Simulation summary

formula  space group  system  method  remark  formation energy [eV per atom]
AgY3As2Te2  P-4m2  -  DFT (r2SCAN)  -  -1.12
ordered Hg0.75Zn0.25S  Amm2, No. 38  Imm2-type ordering  DFT-PBEsol  -  -0.32
V3Pd  Pm-3m, No. 221  -  LAK  doubtful: it includes the strain energy of another functional's geometry  0.11
Lu3S4  I-43d, No. 220  -  MACE-MPA-0 (machine-learned potential)  -  -1.93